First-principles data

ScPd₅B (P4/mmm) was studied in r2SCAN, where its electric field gradient (EFG) V_zz at scandium nuclei equals -1.07 ×10²¹ V/m², its η of the EFG at Sc equals 0.00, its unsigned quadrupole coupling constant (QCC) of Sc equals 5.69 MHz, its highest zero-field quadrupole resonance frequency of the Sc nuclei equals 1.22 MHz, its electric field gradient (EFG) V_zz at boron nuclei equals 0.05 ×10²¹ V/m² and its η of the EFG at B equals 0.00. Within r2SCAN, Gd₁₀Si₈O₃ (P6/mmm) is found to have an electric field gradient (EFG) V_zz at oxygen nuclei of -6.86 ×10²¹ V/m², a η of the EFG at O of 0.07, an unsigned quadrupole coupling constant (QCC) of O of 4.24 MHz and a highest zero-field quadrupole resonance frequency of the O nuclei of 1.27 MHz. Ba7PdBi2O2 (I4/mmm) was studied in r²SCAN+rVV10, where its electric field gradient (EFG) V_zz at bismuth nuclei equals -10.3 ×10²¹ V/m², its η of the EFG at Bi equals 0.00, its unsigned quadrupole coupling constant (QCC) of Bi equals 105 MHz, its highest zero-field quadrupole resonance frequency of the Bi nuclei equals 17.5 MHz, its electric field gradient (EFG) V_zz at oxygen nuclei equals 2.36 ×10²¹ V/m² and its η of the EFG at O equals 0.00. Y₂TiZnAs₂O₂ (P-4m2) was studied in r2SCAN, where its electric field gradient (EFG) V_zz at zinc nuclei equals 3.43 ×10²¹ V/m², its η of the EFG at Zn equals 0.01, its unsigned quadrupole coupling constant (QCC) of Zn equals 10.1 MHz, its highest zero-field quadrupole resonance frequency of the Zn nuclei equals 3.04 MHz, its electric field gradient (EFG) V_zz at arsenic nuclei equals 12.5 ×10²¹ V/m² and its η of the EFG at As equals 0.70.